Calculated properties

RbTlClF [P3m1] by r2SCAN with spin–orbit coupling → band gap E_g including spin-orbit coupling (r2SCAN) 3.80 eV
Y7SbSe5 [Cmcm] by r2SCAN+rVV10 → net spin magnetic moment including spin–orbit interaction 0.88 μB per formula unit